At the DD-PBE0 on HSE06 geometries level, Au on Si's site next to interstitial vanadium (V, which isn't a vacancy) in diamond cubic Si (space group Fd-3m) (charge -1, spin 3/2, about C3v symmetry, nucleus: V with 9 Si at 2.49 to 2.72 Å and 1 Au at 2.61 Å, part of the defect and with the most spin) (remark: transition-metal guests' couplings missed their lab check; sensitive to the k-mesh; rough, as it's sensitive to the k-mesh; the orbital term is left out, and may be large) shows a Fermi contact contribution to the ⁵¹V hyperfine coupling of -3.31 MHz and a vanadium-51 axial hyperfine parameter b (with A∥ = a + 2b) of -7.38 MHz.
According to HSE06, vanadium incorporated on the Ga sublattice in ZB gallium(III) arsenide (charge 0, spin 1, about Td symmetry, nucleus: V with 4 As at 2.47 Å, part of the defect and with the most spin) (remark: transition-metal guests' couplings missed their lab check; the orbital term is left out, and may be large) has a Fermi contact contribution to the ⁵¹V hyperfine coupling of -53.6 MHz and a vanadium-51 axial hyperfine parameter b (with A∥ = a + 2b) of 0.00 MHz.
At the r²SCAN on HSE06 geometries level, vanadium incorporated on the Si sublattice in zinc blende Si<sub>0.5</sub>Ge<sub>0.5</sub> (an ordered alloy, charge -1, spin 1, about Td symmetry, nucleus: V with 4 Ge at 2.47 Å, part of the defect and with the most spin) (remark: transition-metal guests' couplings missed their lab check; the orbital term is left out, and may be large) shows a Fermi contact contribution to the ⁵¹V hyperfine coupling of 44.9 MHz and a vanadium-51 axial hyperfine parameter b (with A∥ = a + 2b) of 0.00 MHz.